Calculated properties

| formula | symmetry | case | method | remark | result |
|---|---|---|---|---|---|
| Co3NiAl2 | No. 8 | -1.6% (100) biaxial strain | r²SCAN | - | maximum first-shell Ni–neighbour separation r_max 2.626 angstrom; out-of-plane strain ε_⊥ for the (100) orientation 2.467 % |
| YMn2Ga2 | No. 139 | - | PBEsol | not the ground state | ρ_calc 6.754 g cm⁻³; mean NN distance 2.563 angstrom; a 3.887 angstrom; unit-cell parameter c 11.01 angstrom; ⟨d⟩ from the Ga site to its 5 NNs 2.464 angstrom |
| Mn3Al2Sn | Cmmm | - | PET-OMat-S (machine-learned potential) | without LO-TO splitting | highest-frequency Γ mode without LO–TO splitting 333 cm^-1 |
| ZrNbSi2Bi2 | No. 99 | - | r²SCAN | - | elastic stiffness coefficient c33 165.3 GPa; elastic stiffness coefficient c44 94.42 GPa; Poisson's ratio from the Hill-averaged bulk and shear moduli 0.212; polycrystalline longitudinal sound velocity 4.893 km s⁻¹; polycrystalline shear wave velocity 2.957 km s⁻¹; Debye temperature from elastic wave velocities 355.3 K |
| BaSrCrNbO6 | No. 216 | ferromagnetic (111) planes stacked antiferromagnetically | HSE06 | - | calculated band gap E_g 3.98 eV |
| Mg2PdAl | P63/mmc | - | HSE06 | - | DOS within ~0.2 eV of E_F 0.249 states/eV per atom; shear modulus (VRH average) 43.54 GPa; aggregate Young's modulus Y (VRH) 110.4 GPa; elastic stiffness coefficient c11 149.6 GPa; elastic stiffness coefficient c12 80.35 GPa; elastic stiffness coefficient c13 39.80 GPa |
| YTi3N4 | No. 194 | - | r²SCAN | - | calculated band gap E_g 0.00 eV |
| La2CoGa8 | No. 123 | - | MACE-MPA-0 (machine-learned potential) | without LO-TO splitting | highest-frequency Γ mode without LO–TO splitting 224 cm^-1 |